Computed values

At the r2SCAN and r2SCAN+rVV10 level, P2 Se6 Zr1 (R3, rhombohedral) shows an optical permittivity ε<sub>opt</sub> of 7.47, an ionic dielectric constant ε<sub>ion</sub> of 2.95, an optical index n of 2.73, a birefringence Δn of 0.569, a sub-bandgap reflectance of 0.216 and an electronic polarizability α<sub>e</sub> of 39.9 Å³ per formula unit.
According to r2SCAN+rVV10, Ba3NbAs3O (Pnma) (at 300 K) has a κ-weighted median phonon group velocity for transport along the least conductive direction of 1.3 km s⁻¹ and a median lifetime of phonons carrying heat along the worst-conducting direction of 15 ps.
At the DFT (r2SCAN) level, CsC3ON3 (P21/c) shows a frequency of the highest polar LO mode of 2272 cm^-1.
At the r2SCAN + spin-orbit coupling level, Ca1 Ga1 N1 (P4/nmm, tetragonal) (remark: The undoped crystal's own electrons and holes change the coefficient by 10 μV/K or more up to 10²¹ per cm³ at 300 K, up to 10²¹ at 600 K and up to 10²¹ at 900 K, and the second set's often at heavier doping and lower temperature too. Those values, of which some even have their sign reversed, hang on the overlap, and on giving electrons and holes the same relaxation time. r2SCAN can close a real gap. HSE06 gives these bands no gap) shows an intrinsic σ/τ along the a axis at room temperature of 510 ×10¹⁸ per Ω m s, an intrinsic σ/τ along the a axis at 600 K of 510 ×10¹⁸ per Ω m s, an intrinsic σ/τ along the a axis at 900 K of 510 ×10¹⁸ per Ω m s, an undoped electrical conductivity over relaxation time along the c axis at room temperature of 75 ×10¹⁸ per Ω m s, an undoped electrical conductivity over relaxation time along the c axis at 600 K of 75 ×10¹⁸ per Ω m s and an undoped electrical conductivity over relaxation time along the c axis at 900 K of 74 ×10¹⁸ per Ω m s.
According to DFT (PBEsol), Cu3Au-type MnPd<sub>3</sub> has a ρ(300 K) of 17.0 μΩ-cm.
According to DFT (r2SCAN), Bi1 Br1 Mn1 S2 (C2/m, monoclinic) has a formation energy per atom of -0.83 eV/atom.
According to DFT (r2SCAN), Cu4NiSi2S7 (P1) (at 300 K) has a median mean free path (MFP) of heat-conducting phonons of 160 nm, a v<sub>median</sub> of heat-carrying phonons of 3.3 km s⁻¹ and a τ<sub>median</sub> of heat-conducting phonons of 43 ps.
At the r2SCAN+rVV10 and r2SCAN level, Ba2 Mg1 Sb2 (Ibam, orthorhombic) shows a strongest IR peak position of 224 cm^-1, a band strength A of the most intense IR absorption of 269 km/mol, a total integrated IR intensity of 1169 km/mol and a frequency of the highest polar LO mode of 257 cm^-1.
At the r2SCAN+rVV10 level, Ba6 S3 Se2 Te1 (C2/m, monoclinic) (at T = 600 K) shows a wavenumber below which vibrational modes carry 50% of the heat current of 36 cm^-1 and a wavenumber below which vibrational modes carry 90% of the heat current of 78 cm^-1.
At the r2SCAN+rVV10 level, As2S5 (C2/c) (at 300 K) shows a wavenumber below which vibrational modes carry 50% of the heat current of 50 cm^-1 and a wavenumber below which vibrational modes carry 90% of the heat current of 177 cm^-1.
According to hybrid DFT (HSE06), T-GdTaO<sub>4</sub> has an optical permittivity ε<sub>opt</sub> of 4.04, an optical index n of 2.01, a birefringence Δn of 0.042, a sub-bandgap reflectance of 0.113 and an electronic polarizability α<sub>e</sub> of 9.21 Å³ per formula unit.
At the r2SCAN+rVV10 and r2SCAN level, Cu(C<sub>4</sub>H<sub>4</sub>N<sub>2</sub>)(SCN) (P2<sub>1</sub>, monoclinic) shows a Fröhlich electron-phonon coupling parameter for holes of 2.30, a hole polaron binding energy of 48 meV, a polaron effective mass m<sub>p</sub>* (holes) of 4.0 m_0 and an averaged LO-phonon energy E<sub>LO</sub> of 19 meV.